{"compound": "hexagonal NaSrP", "space_group": "P-62m, #189", "method": "DFT-r2SCAN", "volumetric mass density [g/cm3]": 3.09, "energy above the lowest-energy combination of other phases [meV/atom]": -81, "cohesive energy per atom [eV per atom]": 3.07}
{"compound": "orthorhombic Sc5Pd2Ga5", "space_group": "Immm, #71", "method": "DFT-r2SCAN", "volumetric mass density [g/cm3]": 5.93, "energy above the lowest-energy combination of other phases [meV/atom]": 38, "cohesive energy per atom [eV per atom]": 4.29, "DOS at the Fermi level [per eV per atom]": 0.66}
{"compound": "monoclinic Y5HfN6", "space_group": "C2/m, #12", "method": "DFT-r2SCAN", "volumetric mass density [g/cm3]": 6.99, "energy above the lowest-energy combination of other phases [meV/atom]": -6, "cohesive energy per atom [eV per atom]": 6.62, "DOS at the Fermi level [per eV per atom]": 0.12}
{"compound": "La2Ti2O7", "space_group": "P21", "method": "DFT-r2SCAN", "volumetric mass density [g/cm3]": 5.76, "energy above the lowest-energy combination of other phases [meV/atom]": -27, "cohesive energy per atom [eV per atom]": 7.01, "measured": "density = 5.6 g/cm³"}
{"compound": "hexagonal NaPt3Ga2", "space_group": "P6/mmm, #191", "method": "DFT-r2SCAN", "volumetric mass density [g/cm3]": 11.73, "energy above the lowest-energy combination of other phases [meV/atom]": 6, "cohesive energy per atom [eV per atom]": 4.61, "DOS at the Fermi level [per eV per atom]": 0.34}
{"compound": "orthorhombic CsCdInF6", "space_group": "Pnma, #62", "system": "non-spin-polarized", "method": "DFT-r2SCAN", "volumetric mass density [g/cm3]": 4.85, "cohesive energy per atom [eV per atom]": 3.84}
{"compound": "monoclinic SrCa3Ni4(SO4)8", "space_group": "C2, #5", "method": "DFT-PBEsol", "volumetric mass density [g/cm3]": 3.46, "energy above the lowest-energy combination of other phases [meV/atom]": 14}
{"compound": "tetragonal NaIrGe", "space_group": "P4/nmm, #129", "method": "DFT-r2SCAN", "volumetric mass density [g/cm3]": 8.17, "energy above the lowest-energy combination of other phases [meV/atom]": -81, "cohesive energy per atom [eV per atom]": 4.45, "DOS at the Fermi level [per eV per atom]": 0.15}
{"compound": "orthorhombic Ti3N2", "space_group": "Immm, #71", "method": "DFT-r2SCAN", "volumetric mass density [g/cm3]": 5.03, "cohesive energy per atom [eV per atom]": 6.40, "DOS at the Fermi level [per eV per atom]": 0.462}
{"compound": "cubic Ti2MoIr", "space_group": "Fm-3m, #225", "method": "DFT-r2SCAN", "volumetric mass density [g/cm3]": 10.59, "energy above the lowest-energy combination of other phases [meV/atom]": -30, "cohesive energy per atom [eV per atom]": 6.21, "DOS at the Fermi level [per eV per atom]": 0.94}
{"compound": "triclinic sodium metaphosphate (NaPO3)", "space_group": "P-1, #2", "method": "DFT-r2SCAN", "volumetric mass density [g/cm3]": 2.69, "energy above the lowest-energy combination of other phases [meV/atom]": -71, "cohesive energy per atom [eV per atom]": 5.00, "measured": "NaPO3 (phase not stated): density = 2.48 g/cm³ (288 to 298 K)"}
{"compound": "hexagonal Ti6AlSn", "space_group": "P-6m2, #187", "method": "r2SCAN+rVV10", "volumetric mass density [g/cm3]": 5.25, "energy above the lowest-energy combination of other phases [meV/atom]": 19, "cohesive energy per atom [eV per atom]": 4.90, "DOS at the Fermi level [per eV per atom]": 0.66}
{"compound": "orthorhombic ZrTi2Bi", "space_group": "Cmcm, #63", "method": "DFT-r2SCAN", "volumetric mass density [g/cm3]": 7.86, "energy above the lowest-energy combination of other phases [meV/atom]": -47, "cohesive energy per atom [eV per atom]": 4.65, "DOS at the Fermi level [per eV per atom]": 0.53}
{"compound": "GeS", "space_group": "Cmcm", "method": "optB86b-vdW", "volumetric mass density [g/cm3]": 3.59, "energy above the lowest-energy combination of other phases [meV/atom]": 93, "measured": "GeS (amorphous): density = 3.31 g/cm³ (red-brown form, specific gravity)"}
{"compound": "monoclinic Zn16TiW7O32", "space_group": "C2, #5", "method": "r2SCAN+U", "volumetric mass density [g/cm3]": 6.54, "energy above the lowest-energy combination of other phases [meV/atom]": 165, "DOS at the Fermi level [per eV per atom]": 0.19}
{"compound": "cubic KPtAs", "space_group": "P213, #198", "method": "DFT-r2SCAN", "volumetric mass density [g/cm3]": 6.86, "energy above the lowest-energy combination of other phases [meV/atom]": -71, "cohesive energy per atom [eV per atom]": 3.79, "DOS at the Fermi level [per eV per atom]": 0.19}
{"compound": "cubic Gd3AlO", "space_group": "Pm-3m, #221", "method": "r2SCAN+rVV10", "volumetric mass density [g/cm3]": 7.91, "energy above the lowest-energy combination of other phases [meV/atom]": 0, "cohesive energy per atom [eV per atom]": 5.36, "DOS at the Fermi level [per eV per atom]": 0.35}
{"compound": "kesterite Cu2ZnSiTe4", "method": "r2SCAN+rVV10", "volumetric mass density [g/cm3]": 5.79, "energy above the lowest-energy combination of other phases [meV/atom]": 8, "cohesive energy per atom [eV per atom]": 3.29, "measured": "Cu2ZnSiTe4 (tetragonal): density = 5.795 g/cm³ (from X-ray cell)"}
{"compound": "tetragonal Sr8Al11NbO24Se2", "space_group": "P-4, #81", "method": "DFT-r2SCAN", "volumetric mass density [g/cm3]": 3.35, "energy above the lowest-energy combination of other phases [meV/atom]": 56, "cohesive energy per atom [eV per atom]": 6.06}
{"compound": "ZrSnO4", "space_group": "P2/c", "method": "DFT-r2SCAN", "volumetric mass density [g/cm3]": 6.21, "energy above the lowest-energy combination of other phases [meV/atom]": 40, "cohesive energy per atom [eV per atom]": 6.15}
{"compound": "orthorhombic Sm3SbO7", "space_group": "Cmcm, #63", "method": "DFT-r2SCAN", "volumetric mass density [g/cm3]": 7.36, "energy above the lowest-energy combination of other phases [meV/atom]": -66}
{"compound": "monoclinic Pd13Ga2", "space_group": "C2/m, #12", "method": "DFT-r2SCAN", "volumetric mass density [g/cm3]": 11.43, "energy above the lowest-energy combination of other phases [meV/atom]": 17, "cohesive energy per atom [eV per atom]": 4.20, "DOS at the Fermi level [per eV per atom]": 1.19}
{"compound": "orthorhombic Sc4Ni2In5", "space_group": "Pbam, #55", "method": "DFT-r2SCAN", "volumetric mass density [g/cm3]": 6.51, "energy above the lowest-energy combination of other phases [meV/atom]": 64, "cohesive energy per atom [eV per atom]": 3.88, "DOS at the Fermi level [per eV per atom]": 0.57}
{"compound": "tetragonal Sr5Ni2Bi", "space_group": "I4/mcm, #140", "method": "DFT-r2SCAN", "volumetric mass density [g/cm3]": 4.78, "energy above the lowest-energy combination of other phases [meV/atom]": 98, "cohesive energy per atom [eV per atom]": 2.85}
{"compound": "triclinic CdZn3Ge4N8", "space_group": "P1, #1", "method": "r2SCAN+rVV10", "volumetric mass density [g/cm3]": 6.31, "energy above the lowest-energy combination of other phases [meV/atom]": 16, "cohesive energy per atom [eV per atom]": 4.13}
{"compound": "orthorhombic SrCd2Cl6", "space_group": "Pbcn, #60", "method": "DFT-r2SCAN", "volumetric mass density [g/cm3]": 3.72, "energy above the lowest-energy combination of other phases [meV/atom]": 18, "cohesive energy per atom [eV per atom]": 3.15}
{"compound": "orthorhombic NaGe2N3", "space_group": "Cmc21, #36", "method": "DFT-r2SCAN", "volumetric mass density [g/cm3]": 4.78, "energy above the lowest-energy combination of other phases [meV/atom]": -124, "cohesive energy per atom [eV per atom]": 4.21}
{"compound": "NaCl-type scandium arsenide", "method": "DFT-r2SCAN", "volumetric mass density [g/cm3]": 4.85, "cohesive energy per atom [eV per atom]": 5.04, "DOS at the Fermi level [per eV per atom]": 0.107, "measured": "cohesive energy = 227 kcal/mol (six-coordinate structure)"}
{"compound": "Sr2NiNbO6", "space_group": "I4/m", "method": "DFT-r2SCAN", "volumetric mass density [g/cm3]": 5.86, "energy above the lowest-energy combination of other phases [meV/atom]": 5, "cohesive energy per atom [eV per atom]": 5.86, "DOS at the Fermi level [per eV per atom]": 0.10}
{"compound": "hexagonal BaTcO3", "method": "DFT-r2SCAN", "volumetric mass density [g/cm3]": 6.94, "energy above the lowest-energy combination of other phases [meV/atom]": -73, "cohesive energy per atom [eV per atom]": 5.78}
{"compound": "double perovskite La2MgSnO6", "method": "DFT-r2SCAN", "volumetric mass density [g/cm3]": 6.62, "energy above the lowest-energy combination of other phases [meV/atom]": -12, "cohesive energy per atom [eV per atom]": 6.05}
{"compound": "GaMo3Te3", "space_group": "P63/m", "method": "r2SCAN+rVV10", "volumetric mass density [g/cm3]": 7.30, "cohesive energy per atom [eV per atom]": 4.29}